We ran RPBE on NbNO (I4_1md) (at 16 GPa) and found that its directionally averaged hole effective mass (harmonic mean) is 0.462 m_0.

We ran PBE on ordered Sc0.5Ga0.5N (P3m1) (biaxially strained by +2% in the (11-20) plane) (remark: doubtful) and found that its directionally averaged hole effective mass (harmonic mean) is 1.007 m_0.